{"formula": "sapphire (alumina)", "case": "Cl-Cl pair (ClO–ClO), charge +1, spin 1/2, about C1 symmetry, nucleus: O with 4 Al at 1.84 to 1.97 Å, 2.6 Å from the atom with the most spin", "xc": "DFT-HSE06", "remark": "this charge is never the stable one", "net p spin on the atom (in its PAW sphere) [electrons]": 0.054}
{"formula": "monoclinic hafnium oxide", "sg": "P21/c, #14", "case": "Ca-Nb pair (CaHf–NbHf), charge 0, spin 1/2, about C1 symmetry, nucleus: O with 2 Hf at 2.09 to 2.21 Å and 1 Ca at 2.27 Å, with the most spin", "xc": "DFT-HSE06", "remark": "this charge is never the stable one", "net p spin on the atom (in its PAW sphere) [electrons]": 0.667}
{"formula": "AlN (aluminum nitride)", "case": "Ga-vacancy pair (GaAl–VN), charge -2, spin 1/2, about Cs symmetry, nucleus: N with 4 Al at 1.88 to 2.01 Å, 2.01 Å from the atom with the most spin, mean of 2 alike", "xc": "DFT-HSE06", "net p spin on the atom (in its PAW sphere) [electrons]": 0.017}
{"formula": "C-type yttrium oxide", "case": "F-Ge pair (FO–GeY), charge -1, spin 1/2, on the Y site with 6 O at a mean 2.28 Å, about C1 symmetry, nucleus: O with 3 Y at 2.18 to 2.20 Å, 3.18 Å from the atom with the most spin", "xc": "DFT-HSE06", "net p spin on the atom (in its PAW sphere) [electrons]": 0.013}